With RPBE on rescaled r²SCAN geometries, we obtain for Ar bound to the Al vacancy in cubic ScAl (Pm-3m) (Ar next to 8 Sc and 1 Al) (remark: not checked against measurements) an E_b of interstitial Ar to the vacancy (no ZPE, E_b > 0 for attraction) of 3.22 eV and an Ar–vacancy binding energy (relative to interstitial Ar, positive for attraction, with r2SCAN ZPE correction) of 3.23 eV.